B4 zinc oxide, oxygen vacancy neighboring a silver atom occupying a zinc lattice site (V$_\text{O}$–Ag$_\text{Zn}$) by r²SCAN → metastable (0/+) defect level above the top of the valence band 0.63 eV, metastable (−/0) defect level above the top of the valence band 0.73 eV
monoclinic Bi$_2$Te$_2$O$_5$(TeO$_3$)$_2$, carbon atom occupying an oxygen lattice site (C$_\text{O}$), 4e site at (0.24, 0.17, 0.39), most favorable growth conditions for the defect by r²SCAN with HSE06 band edges → formation energy in the +4 charge state with the Fermi level at the valence band maximum -1.92 eV, formation energy in the +3 charge state with the Fermi level at the valence band maximum -0.16 eV, formation energy in the +2 charge state with the Fermi level at the valence band maximum 1.81 eV, formation energy in the +1 charge state with the Fermi level at the valence band maximum 4.14 eV, formation energy in the -1 charge state with the Fermi level at the valence band maximum 8.25 eV, formation energy in the -2 charge state with the Fermi level at the valence band maximum 10.44 eV
LiGaSi$_2$O$_6$ clinopyroxene in C2/c, No. 15, phosphorus atom occupying a silicon lattice site (P$_\text{Si}$) by r²SCAN with HSE06 band edges (remark: The perfect crystal gains by a distortion that a defect or a carrier set off in another calculation, so it is probably unstable at 0 K, and these numbers are for the undistorted form) → number of unpaired electrons in the +1 charge state 0.00, number of unpaired electrons in the 0 charge state 1, number of unpaired electrons in the -1 charge state 0.00
Ba$_3$YMnS$_6$ in R-3c, No. 167, (01-12) slab, a half layer of S termination above Ba and, on the other side, a half layer of S termination above S and BaY by r²SCAN+rVV10 → mean specific surface energy 0.87 J/m2, azimuthally averaged mean surface stress (tensile > 0) 0.4 N/m
ordered Ga$_{0.5}$Al$_{1.5}$O$_3$ in P-1, No. 2, hydrogen interstitial (H$_\text{i}$), growth conditions most conducive to defect formation by r²SCAN with HSE06 band edges → defect formation energy at mid-gap 1.03 eV
BiIn$_3$S$_4$ in Cc, No. 9, indium self-interstitial (In$_\text{i}$), growth conditions most conducive to defect formation by r²SCAN+rVV10 with HSE06 band edges → defect formation energy at mid-gap 0.48 eV
gadolinium pyrosilicate (Gd$_2$Si$_2$O$_7$) in P2$_1$/c, No. 14, neutral oxygen vacancy (V$_\text{O}$), lattice site 4e, (x, y, z) = (0.41, 0.72, 0.47), at the O-rich chemical potential by r²SCAN → formation energy without structural relaxation 6.55 eV, change in net magnetic moment 0.0 μB
Lu$_x$Gd$_{1-x}$TaO$_4$ (x = 0.25) in P2/c, No. 13, statistically disordered mixed crystal by HSE → computed band gap 5.7 eV
ordered Hg$_{0.4}$Cd$_{0.6}$Se$_{0.2}$S$_{0.8}$ in I-4m2, No. 119, V$_\text{Cd}$ migration, ion charge: 2, path: the easiest by HSE06 on a learned potential's paths → E$_m$ 0.93 eV
ordered Sc$_2$Se$_{0.5}$S$_{2.5}$ in C2/m, No. 12, scandium self-interstitial (Sc$_\text{i}$) by HSE (remark: further charges may be stable) → (2+/3+) defect level above the top of the valence band 0.83 eV, (2+/3+) defect level below the bottom of the conduction band 0.16 eV, (+/2+) defect level above the top of the valence band 0.92 eV, (+/2+) defect level below the bottom of the conduction band 0.07 eV, (0/+) defect level above the top of the valence band 0.97 eV, (0/+) defect level below the bottom of the conduction band 0.02 eV
SrSiTeO6 in P312, (11-22) surface, ending in O over O, from the bulk band edges by HSE → ionization energy 8.4 eV
rock-salt YS in Fm-3m, (111) surface, ending in Y over S by r²SCAN → work function φ 3.9 eV
C$_3$H$_6$N$_7$NaO$_2$ in C2/c, No. 15, (11-2) slab, a half layer of Na$_2$H$_6$ termination above CH$_2$NO$_2$, from the bulk band edges by HSE → ionization energy 7.0 eV
CuScSb$_2$S$_5$ in Cmc2$_1$, No. 36, zirconium atom occupying a scandium lattice site (Zr$_\text{Sc}$), growth conditions most conducive to defect formation by r²SCAN+rVV10 with HSE06 band edges → defect formation energy at mid-gap 0.14 eV
Sc6N5 in C2/m, (10-1) surface, ending in Sc over Sc4N5 by r²SCAN → Sc surface-atom displacement along the outward normal, referenced to the slab center -0.04 angstrom
Nb$_3$Te$_{0.5}$Rh$_{0.5}$ in Pm-3n, No. 223, statistically disordered mixed crystal by r²SCAN → volume per atom 18 Å^3/atom
diamond cubic silicon, chlorine interstitial neighboring sulfur at a substitutional site (Cl$_\text{i}$–S$_\text{Si}$) by HSE → association energy for S$_\text{Si}^{0}$ + Cl$_\text{i}^{+}$ -> (S$_\text{Si}$–Cl$_\text{i}$)$^{+}$ (> 0 is attractive) 2.01 eV, association energy for S$_\text{Si}^{0}$ + Cl$_\text{i}^{0}$ -> (S$_\text{Si}$–Cl$_\text{i}$)$^{0}$ (> 0 is attractive) 2.10 eV
CaTe$_2$O$_5$ in P2$_1$/c, No. 14, self-trapped hole polaron by r²SCAN → energy gain upon self-trapping 0.78 eV, energy level above the valence band maximum 1.91 eV, lattice distortion energy 1.13 eV, hopping barrier 0.78 eV
Zn$_4$P$_6$ON$_{12}$ in I-43m, No. 217, aluminum atom occupying a zinc lattice site (Al$_\text{Zn}$) by r²SCAN with HSE06 band edges → full width at half maximum of the emission band at 300 K for hole capture at charge 0 0.54 eV
tetragonal barium molybdate, carbon atom occupying an oxygen lattice site (C$_\text{O}$) by DD-RSH-CAM (remark: further charges may be stable) → (−/0) defect level above the top of the valence band 5.13 eV, (−/0) defect level below the bottom of the conduction band 2.32 eV, (2−/−) defect level above the top of the valence band 5.68 eV, (2−/−) defect level below the bottom of the conduction band 1.77 eV
GaCrNbO$_6$ in P4$_2$nm, No. 102 by r²SCAN → saturation magnetisation μ_0M_s 0.25 T
AgBiZrS$_4$ in Imma, No. 74, (010) slab, a half layer of Bi termination above S, from the bulk band edges by HSE → ionization energy 5.3 eV
ordered Cd$_{0.75}$Zn$_{0.25}$O in Pmn2$_1$, No. 31, (100) slab, O termination above 2 Cd, from the bulk band edges by r²SCAN → CBM depth below vacuum 5.4 eV
LaCrGe$_3$ in P6$_3$/mmc, No. 194, (10-10) slab, Ge termination above La by r²SCAN → direction-averaged surface stress (tensile positive) 2.8 N/m
ScFe$_6$Ga$_6$ in Immm, No. 71, (011) slab, 2 Fe termination above Ga by r²SCAN → work function φ 4.0 eV
tin disulfide (SnS$_2$) in R-3m, No. 166, hydrogen interstitial (H$_\text{i}$), growth conditions most conducive to defect formation by r²SCAN+rVV10 with HSE06 band edges (remark: further charges may be stable) → formation energy in the +1 charge state with the Fermi level at the valence band maximum -0.52 eV, formation energy in the -1 charge state with the Fermi level at the valence band maximum 3.70 eV
Bi4V2O11 in Cm, monoclinic, cerium incorporated on the bismuth sublattice, site 4b at 0 0.16 0 by r²SCAN with HSE06 band edges (remark: The perfect crystal gains by a distortion that a defect or a carrier set off in another calculation, so it is probably unstable at 0 K, and these numbers are for the undistorted form) → zero-phonon line for hole capture in charge state 0 2.05 eV, reorganization energy for hole capture by the q = 0 defect 0.71 eV, average phonon energy for hole capture in charge state 0 57 meV, classical nonradiative hole-trapping barrier (defect charge 0 before capture) 0.63 eV, emission peak energy for radiative hole capture in charge state 0 1.34 eV, full width at half maximum of the emission band at 300 K for hole capture at charge 0 0.53 eV
m-zirconium dioxide, gold atom occupying a zirconium lattice site (Au$_\text{Zr}$) by DD-RSH-CAM → (−/+) defect level above the top of the valence band 1.75 eV, (−/+) defect level below the bottom of the conduction band 4.52 eV, (2−/−) defect level above the top of the valence band 3.63 eV, (2−/−) defect level below the bottom of the conduction band 2.64 eV, (3−/2−) defect level above the top of the valence band 4.23 eV, (3−/2−) defect level below the bottom of the conduction band 2.04 eV
La3NbO7 in Cmcm, O vacancy, site 16h at 0.12 0.31 0.53 by DD-RSH-CAM (remark: further charges may be stable; The perfect crystal gains by a distortion that a defect or a carrier set off in another calculation, so it is probably unstable at 0 K, and these numbers are for the undistorted form) → (+/2+) defect level above the top of the valence band 4.39 eV, (+/2+) defect level below the bottom of the conduction band 0.98 eV
Ba2Cu3VS6 in C2/c, (001) surface, ending in Cu over S, from the bulk band edges by r²SCAN → ionization energy 4.5 eV
ceria (cerium dioxide) in Fm-3m, No. 225 by r²SCAN → heat of formation -3.7 eV atom⁻¹ [expt.: formation enthalpy -1083 kJ/mol, or -3.742 eV/atom (298.15 K)]
orthorhombic La$_2$TiO$_5$, titanium self-interstitial (Ti$_\text{i}$) by r²SCAN with HSE06 band edges (remark: further charges may be stable) → (3+/4+) defect level above the top of the valence band 3.01 eV, (3+/4+) defect level below the bottom of the conduction band 2.12 eV, (2+/3+) defect level above the top of the valence band 3.22 eV, (2+/3+) defect level below the bottom of the conduction band 1.90 eV, (+/2+) defect level above the top of the valence band 3.98 eV, (+/2+) defect level below the bottom of the conduction band 1.14 eV